| crystal | space group | theory | vibrational free energy (50 K) [meV/atom] | vibrational free energy (100 K) [meV/atom] | vibrational free energy (200 K) [meV/atom] | vibrational free energy (298 K) [meV/atom] | vibrational free energy (600 K) [meV/atom] | vibrational free energy (1000 K) [meV/atom] |
|---|---|---|---|---|---|---|---|---|
| WOI3 | P4_2/mnm | r2SCAN+U+rVV10 | 31 | 24 | -1 | -37 | -189 | -450 |